Calculated properties

compound & case & functional & remark & C11 [GPa] & C22 [GPa] & C33 [GPa] & C23 [GPa] & C13 [GPa] & C12 [GPa] \\
\hline
polar Pca2₁ phase of Hf0.5Zr0.5O2 with 6.25 cat.% Sc and compensating vacancies on 1.56% of O sites & film orientation (111), biaxial strain +3%, alloy model: one Hf15Zr15Sc2O63 SQS, domain state: single, tensor axes: 1 = long axis, 3 = P direction from the fluorite reference & DFT-LDA & not checked against measurements & 303 & 374 & 379 & 115 & 87 & 109 \\
polar orthorhombic (Pca21) HfO2 with Gd on 3.12% of the cation sites and Ta on 3.12% of the cation sites & at zero stress, single quasirandom Hf30GdTaO64 supercell without domain walls, tensor axes: 1 long axis, 3 along P (P = 0 in fluorite) & r2SCAN+rVV10 & not checked against measurements & 399 & 413 & 398 & 134 & 117 & 155 \\